At the rev-vdW-DF2 level, the band of the Hf-O stretch of OH bonded to Hf (the highest in wavenumber of 3 such; one mode per cell) at the reacting site before the step Hf-O-H* + AlMe3 → Hf-O-AlMe2* + CH4 (earlier: HfCl4 binds at O-H and loses Cl as HCl, then H2O replaces the grafted group's Cl with OH, releasing HCl (three times)) on hydroxylated α-cristobalite SiO2(101) (single silanols, 4.9 OH/nm²) (in-plane cell area of 1.6 nm²) shows a bond length averaged over the stretching bonds of 1.925 Å. According to rev-vdW-DF2, the band of the symmetric Mo-O stretch of O bonded to Mo and Ru (one mode per cell) at the reacting site before the step MoO2Cl* → MoO2* + Cl* (earlier: MoO2Cl2 dissociates at its bond to Cl) on bare ruthenium (0001) substrate (in-plane cell area of 1.0 nm²) has a bond length averaged over the stretching bonds of 1.789 Å.